Computed values

thermal ALD of RuAl on Al/Ru-terminated RuAl(110) from [RuCl2(CO)3]2, then AlH3(N(CH3)3), doses: 10 Pa for 2 s then 100 Pa for 10 s, with 5 s purges by a mean-field microkinetic model on r2SCAN+rVV10//rev-vdW-DF2 (worse than guessing on published processes) (remark: this model missed its lab check; growth from the precursor alone may be false; the model has no sink for the precursor's carbon, so any that stays limits growth; some by-products' volatility is assumed; the slab's lower magnetic state isn't used; unlimited, CVD-like growth from an endless supply of gas, off the film's composition, with solid C favoured; the amount may depend on the film's assumed reach; the co-reactant alone keeps depositing its own metal) => net Al deposition per ALD cycle at 200 °C 2.2e+06 atoms/nm², net Ru deposition per ALD cycle at 200 °C 51 atoms/nm²
thermal ALD of RhAl on Al/Rh-terminated RhAl(110) from Rh(acac)3, then AlH3(N(CH3)3), doses: 10 Pa for 2 s then 100 Pa for 10 s, with 5 s purges, acac: acetylacetonate by a mean-field microkinetic model on RPBE//rev-vdW-DF2 (worse than guessing on published processes) (remark: this model missed its lab check; the model has no sink for the precursor's carbon, so any that stays limits growth; the cycles deposit an excess of the co-reactant's metal, with solid C favoured; the co-reactant alone keeps depositing its own metal) => net Al deposition per ALD cycle at 300 °C 1.4e+06 atoms/nm², net Rh deposition per ALD cycle at 300 °C 0.00 atoms/nm²
thermal ALD of NiAl on Al-terminated NiAl(100) from Ni(iPr-amd)2, then Al(N(CH3)2)3, then H2, doses: 10 Pa for 2 s then 100 Pa for 10 s then 100 Pa for 10 s, with 5 s purges, iPr-amd: N,N'-diisopropylacetamidinate by a mean-field microkinetic model on rev-vdW-DF2 (worse than guessing on published processes) (remark: this model missed its lab check; the model has no sink for the precursor's carbon, so any that stays limits growth; the cycles deposit an excess of the co-reactant's metal, with solid C favoured; the co-reactant alone keeps depositing its own metal; not yet steady) => net Al deposition per ALD cycle at 400 °C 37 atoms/nm², net Ni deposition per ALD cycle at 400 °C 0.023 atoms/nm²
thermal atomic layer deposition of Ni2Al3 from sequential pulses of Ni(acac)2 and AlH(CH3)2 on the Al-terminated Ni2Al3(10-11) surface, doses: 10 Pa for 2 s then 100 Pa for 10 s, with 5 s purges, acac: acetylacetonate by a mean-field microkinetic model on r2SCAN+rVV10//rev-vdW-DF2 (worse than guessing on published processes) (remark: this model missed its lab check; the precursor already loosens a ligand as it lands; the model has no sink for the precursor's carbon, so any that stays limits growth; no growth of Ni2Al3, with solid Al2O3 favoured; that may be false, as this functional puts deposition too far uphill; the co-reactant alone keeps depositing its own metal; not yet steady) => net Al deposition per ALD cycle at 100 °C 0.37 atoms/nm², net Ni deposition per ALD cycle at 100 °C 0.028 atoms/nm²
thermal ALD of ZrAl3 on Al-terminated D023-ZrAl3(110) from Zr(N(CH3)2)4, then Al(CH3CH(CH2)CH3)3, doses: 10 Pa for 2 s then 100 Pa for 10 s, with 5 s purges by a mean-field microkinetic model on rev-vdW-DF2 (worse than guessing on published processes) (remark: this model missed its lab check; growth from the precursor alone may be false; the model has no sink for the precursor's carbon, so any that stays limits growth; saturation is unsure, as dense layers rebuild the surface; unlimited, CVD-like growth from an endless supply of gas, off the film's composition, with solid AlN favoured; the co-reactant alone keeps depositing its own metal; the precursor alone deposits more if its residues can form a compound) => net Al deposition per ALD cycle at 300 °C 23000 atoms/nm², net Zr deposition per ALD cycle at 300 °C 0.68 atoms/nm²
thermal ALD of CuAl2 on Al/Cu-terminated θ-CuAl2(101) from Cu(hfac)(vtms), then AlH(CH3)2, doses: 10 Pa for 2 s then 100 Pa for 10 s, with 5 s purges, hfac: hexafluoroacetylacetonate, vtms: vinyltrimethylsilane, SiC5H12 by a mean-field microkinetic model on optB88-vdW//rev-vdW-DF2 (worse than guessing on published processes) (remark: this model missed its lab check; the precursor already loosens a ligand as it lands; the model has no sink for the precursor's carbon, so any that stays limits growth; saturation is unsure, as dense layers rebuild the surface; no growth of CuAl2, with solid AlF3 favoured; that may be false, as this functional puts deposition too far uphill; the co-reactant alone keeps depositing its own metal) => net Al deposition per ALD cycle at 100 °C 0.00 atoms/nm², net Cu deposition per ALD cycle at 100 °C 0.00 atoms/nm²